{"compound": "CHf2N2Zr", "space_group": "#44", "method": "SevenNet-0 (machine-learned potential)", "bulk modulus B_0 [GPa]": 242}